First-principles data

With DD-r2SCANH with spin-orbit coupling, we obtain for Ag2PdCl6 (R-3) an offset of the lowest direct gap above the band gap computed with DD-r²SCANH of 0.18 eV.
Calculations on TaHS2 (P63/mmc) with r2SCAN+D3 yield a mean atomic volume of 15.1 Å³/atom.